Within PBEsol at r²SCAN's lattice, the nitrogen interstitial paired with substitutional germanium in elemental silicon (Si) (charge -1, C1 symmetry, local vibrational mode: the highest of 2, an asymmetric Si-N-Si stretch) is found to have a harmonic frequency calculated in the 64-atom host supercell with one k-point of 1117 cm-1.
The reaction MoCl5 → MoCl4* + Cl* at a full inhibitor layer of bis(dimethylamino)dimethylsilane (bound by SiMe2(NMe2)2 + H* → SiC4H12N* + C2H7N; 2.0 per nm²) on a-TiO2 with an OH site density of 4.1 sites/nm² (A = 1.46 nm², P = 10 Pa) was studied in transition-state theory on rev-vdW-DF2//r²SCAN+rVV10 (remark: not checked against measurements; one patch of a glass that a learned potential made; the adsorbed precursor is ionized, so this holds only at about one per cell; with estimated vibrations), where its log10 of the rate constant from the adsorbed state in s⁻¹ at 400 °C equals 8.8.
Within RPBE on r²SCAN geometries, the silicon interstitial in tungsten hemicarbide (W2C) (P-31m) (remark: not checked against measurements) is found to have a Si defect formation energy (reference: elemental bulk Si) of 4.02 eV.
An O atom (bonded to 2 In and 1 Ga; 3.16 Å from the defect) at interstitial H (charge +1; as a hydroxyl; nearest metals Ga at 2.4 Å, Zn at 2.7 Å, In at 2.7 Å, Ga at 2.8 Å and In at 3.0 Å) in a-In–Ga–Zn–O with cation ratio In:Ga:Zn = 1:2:1 was studied in HSE06 on r²SCAN geometries (remark: such values missed their lab check; a learned potential made the glass), where its ¹⁷O quadrupolar coupling constant C_Q equals 4.78 MHz.
Within ωB97M-V/SMD//B3LYP-D4, the GeH2(GeH3)-GeH3/H2O etch reaction (germanium cluster model, Ge-Ge bond breaking, NH3-assisted, aqueous) (3 extra explicit H2O, [etchant] = 1 M, direct route, no adduct) (remark: this method missed its lab check; no saddle was found, so a constrained structure stands in for it) is found to have a G_rel of TS1 (Ge-O formation, Ge-Ge scission, H transfer, T = 25 °C, isolated reactants as zero) of 126.9 kJ mol⁻¹.
Within r²SCAN ΔSCF, an O atom (neighbours Ga at 1.81 Å (which has 4 O), Ga at 1.82 Å (4 O), Zn at 1.96 Å (4 O)) in glassy InGaZnO4 (no defects, quench #3) (remark: not checked against measurements; a learned potential made the glass) is found to have an O 1s core-level binding energy shift relative to the O average in the defect-free film of 0.29 eV.
the gas-phase ion-pair process e⁻ + Co(SiCl3)(CO) → Co(CO)⁺ + SiCl3⁻ + e⁻ was studied in PBE0-D3(BJ)//ωB97X-D3(BJ) (remark: not checked against measurements), where its thermochemical threshold Eth(0 K) equals 7.00 eV.
The ruthenium–vacancy pair in metallic silver (Ag) (in the lowest-lying minimum on its diffusion path) was studied in RPBE (remark: a rival form or path lies close; the same calculation in PBEsol missed its lab check), where its algebraically smallest eigenvalue of Pij, the elastic dipole tensor (positive if the crystal expands) equals -4.5 eV, its second-largest principal component of the elastic dipole tensor (positive if the defect expands the lattice) equals -4.3 eV and its elastic dipole tensor, max. principal value (> 0 for expansion) equals -4.3 eV.
SiCl4 adsorbed on H-terminated Ge(111), with one H on each top Ge atom (molecularly adsorbed at 0.80 per nm²) was studied in r²SCAN+rVV10, where its substrate deformation energy E_def,sub equals 0.00 eV, its adsorbate contribution to the deformation energy equals 0.00 eV, its ΔE_int of the deformed adsorbate and slab equals -0.27 eV, its E_ads,nl (nonlocal dispersion part of the adsorption energy) equals -0.23 eV, its ΔZPE_ads equals 0.01 eV and its ω_max of the adsorbate (harmonic) equals 615 cm-1.
Within a collision-limit estimate on r²SCAN-D4//PBE0-D3(BJ), the gas-phase reaction [Cu(NH2)]2 → 2 Cu(NH2) (remark: not checked against measurements) is found to have a maximum possible log10 k∞ at 200 °C, k∞ in s⁻¹ of -7.6, a maximum possible log10 k∞ at 300 °C, k∞ in s⁻¹ of -3.1 and a maximum possible log10 k∞ at 400 °C, k∞ in s⁻¹ of 0.1.
Copper-site strontium in cuprite (red copper oxide) was studied in hybrid DFT (HSE06) (remark: spin-orbit coupling matters here, and is left out; a less sure level; may be too deep; this method missed its lab check), where its (0/+) level relative to the valence band maximum equals 1.73 eV and its (0/+) level's depth below the conduction band minimum equals 0.30 eV.
a pair of neutral O and Fe atoms in vacuum (zero of energy at infinitely separated atoms, lowest electronic state obtained) was studied in scalar-relativistic ωB97M-V (remark: not checked against measurements), where its interaction energy at a separation of 0.4 Å equals 849.1 eV, its interaction energy at a separation of 0.45 Å equals 600.3 eV, its interaction energy at a separation of 0.5 Å equals 420.4 eV, its interaction energy at a separation of 0.6 Å equals 212.4 eV, its interaction energy at a separation of 0.7 Å equals 112.7 eV and its interaction energy at a separation of 0.8 Å equals 62.41 eV.
one Rh atom on suspended single-layer 1H-MoS2 with two vertically aligned S vacancies, one per face was studied in r²SCAN+rVV10 (remark: not checked against measurements), where its barrier to cross the sheet from its landing position equals 2.80 eV.
the gas-phase Br-loss channel [VO2Br]⁺ → [VO2]⁺ + Br was studied in ωB97M-V//ωB97X-D3(BJ) (remark: not checked against measurements), where its dissociation energy at 0 K equals 1.49 eV.
Within r²SCAN on r²SCAN+rVV10 geometries, reacted N2O (turned into CH3N2O (with CH3 from the slab, on Si)) on CH3-terminated α-cristobalite SiO2(101) (4.9 Si-CH3/nm²) (areal coverage of 0.61 per square nanometer) (remark: other products may be lower) is found to have an adsorbate-induced vacuum level shift relative to the adsorbate-free surface of -0.10 eV.
Within rev-vdW-DF2, the surface reaction Mo(NH3)Cl3(ads) → Mo(HCl)(NH2)Cl2(ads) on Mo/N-terminated β-Mo2N(001) (remark: this method missed its lab check; the surface itself rearranges; the barrier may be far too high, as the path may not begin at the reactant's lowest pose; only an estimate, as no saddle converged) is found to have a reaction barrier measured from the adsorbed reactant of 1.67 eV.
Within B2GP-PLYP-D3(BJ)//ωB97X-D3(BJ), the O-loss channel forming Re(O)H⁻ in DEA to gaseous ReO2H (remark: not checked against measurements; a ground state's spin is unsure) is found to have a thermochemical threshold Eth(0 K) of 5.72 eV.
Aluminum-site chlorine in PtAl (P213) was studied in DFT (r2SCAN) (remark: not checked against measurements), where its E_f − E_f,min for Cl sites, Pt-rich limit bounded by zero native defect formation energy equals 0.00 eV, its E_f − E_f,min for Cl sites, Al-rich limit bounded by zero native defect formation energy equals 2.99 eV and its formation energy relative to the most stable Cl site, at the midpoint of the chemical potential range equals 1.02 eV.
A surface Hf atom (bonded to 6 O, and to Cl of the adsorbate; 1.6 Å below the adsorbate-free surface's top heavy atom; one of 3 alike) beside reacted Si2Cl6 (split into Cl5Si2 (on Hf and O) and Cl (on Hf)) on hydroxylated m-HfO2(-111) slab with 2.3 singly coordinated and 2.3 bridge-bonded OH groups per nm² of surface (areal coverage of 0.76 per square nanometer) was studied in HSE06 ΔSCF on r²SCAN+rVV10 geometries (remark: its lab check passed, but had no case like this; other products may be lower; less sure for a transition metal in a compound), where its Hf 4f7/2 CLS relative to the substrate component equals 0.23 eV.
Within B2GP-PLYP-D3(BJ)//ωB97X-D3(BJ), the gas-phase dissociation HfCp2(OH)2 → HfCp2(OH) + OH (remark: not checked against measurements) is found to have a bond dissociation energy at 0 K of 4.87 eV.
An O atom (bonded to 2 In and 1 Ga at 1.78 to 2.11 Å) in a-InGaO (In:Ga = 3:1) (no defects, quench #4) was studied in DFT (r2SCAN) (remark: such values missed their lab check; a learned potential made the glass), where its ¹⁷O quadrupolar coupling constant C_Q equals 4.80 MHz and its quadrupole asymmetry parameter η equals 0.29.
Within DFT (r2SCAN), Mn at the Σ3 (111)[1-10] symmetric tilt grain boundary (coherent twin) in fcc Cu (substituting for Cu, 3.01 solute atoms per nm²) (remark: the solute's site lies off the boundary plane) is found to have a minimum Mn-Cu distance of 2.53 angstrom, a Mn solute Bader net charge of 0.70 e, an increase in normal expansion over the pure, solute-free grain boundary of 0.05 angstrom and a Mn dopant magnetic moment of 3.87 Bohr magnetons.
Within DFT (PBEsol), wurtzite AlN with 8.33% Zn and 4.17% V on the cation sublattice (relaxed lattice parameters and positions (zero stress), one Al42Zn4V2N48 SQS, no configurational averaging) (remark: the same calculation in r2SCAN+rVV10 missed its lab check) is found to have an electromechanical coupling coefficient k_t² of 6.5 %.
The reaction Si-N + HF → Si-F + H-N of one molecule with one Si-N bond in Si4O5N2 with an amorphous structure (at one 1.73 Å bond picked as typical, with the attacked Si bonded to 2 O and 2 N, and the leaving N to 3 Si at angles of 131° and 131° to the bond, in the product) was studied in r²SCAN+rVV10 (remark: a learned potential made the glass; the attacked bond doesn't fully break), where its QTAIM charge of the attacked Si center equals 3.23 e, its AIM charge on the departing nitrogen atom equals -2.00 e, its Bader effective charge of the F atom originating from the molecule equals -0.87 e and its partial charge (Bader) on the transferred H equals 0.46 e.